Simulation summary

* orthorhombic La2In3Si [Pmm2]: r2SCAN ρ × λ (worst axis) 32.2 ×10⁻¹⁶ Ω m²
* Mn4ZnInN2 [P-6m2]: r2SCAN ρ × λ (worst axis) 43.3 ×10⁻¹⁶ Ω m²
* monoclinic Sr8Mg2Ag [C2/m]: r2SCAN ρ × λ (worst axis) 30.6 ×10⁻¹⁶ Ω m²
* orthorhombic Mg5Au2 [Ibam]: r2SCAN ρ × λ (worst axis) 12.4 ×10⁻¹⁶ Ω m²
* orthorhombic ZrRhGa2 [Cmcm]: r2SCAN ρ × λ (worst axis) 23.9 ×10⁻¹⁶ Ω m²
* orthorhombic Ni14PtZn [Amm2]: r2SCAN ρ × λ (worst axis) 8.86 ×10⁻¹⁶ Ω m², current spin polarisation P 57 %
* La2YHfP4 [P2/m]: r2SCAN ρ × λ (worst axis) 27.0 ×10⁻¹⁶ Ω m²
* triclinic PdPt4Sb [P-1]: r2SCAN ρ × λ (worst axis) 17.0 ×10⁻¹⁶ Ω m²
* tetragonal La2Rh4Sn3Sb [P-4m2]: r2SCAN ρ × λ (worst axis) 44.6 ×10⁻¹⁶ Ω m²
* MgIn8Ga6 [R-3]: r2SCAN ρ × λ (worst axis) 14.5 ×10⁻¹⁶ Ω m²
* rhombohedral TiTa3Cr8 [R3m]: r2SCAN ρ × λ (worst axis) 13.1 ×10⁻¹⁶ Ω m²
* orthorhombic Al2B24C [Pnn2]: r2SCAN ρ × λ (worst axis) 52.4 ×10⁻¹⁶ Ω m²
* tetragonal La8PdGe5 [I-4]: r2SCAN ρ × λ (worst axis) 296 ×10⁻¹⁶ Ω m²
* tetragonal CaPdPtSi2 [I-4m2]: r2SCAN ρ × λ (worst axis) 13.2 ×10⁻¹⁶ Ω m²
* tetragonal Fe5Rh4Ir [P4/mmm]: r2SCAN ρ × λ (worst axis) 13.6 ×10⁻¹⁶ Ω m², current spin polarisation P 55 %
* tetragonal ZrTaSb [I4/mmm]: r2SCAN ρ × λ (worst axis) 40.3 ×10⁻¹⁶ Ω m²